[r2SCAN meta-GGA] BaAlReO6 (P312), no spin: ΔE_f = -2.56 eV atom⁻¹
[GGA-PBE] hexagonal YAgGe (P-62m): ΔE_f = -0.68 eV atom⁻¹
[r2SCAN meta-GGA] tetragonal V2CN (P4/mmm), no spin: shear modulus of elasticity = 212 GPa, tensile modulus = 524 GPa
[r2SCAN meta-GGA] monoclinic LiGeSiN3 (Cc): bulk modulus B = 151 GPa
[r2SCAN meta-GGA] tetragonal PdBi2: bulk modulus B = 52 GPa
[r2SCAN meta-GGA] rhombohedral ScV4N5 (R-3m): net spin moment = 0.00 Bohr magnetons per atom
[r²SCAN+rVV10] orthorhombic AgPb2BS4 (Amm2): net spin moment = 0.00 Bohr magnetons per atom
[r2SCAN meta-GGA] triclinic Cs2NaP7 (P1): net spin moment = 0.00 Bohr magnetons per atom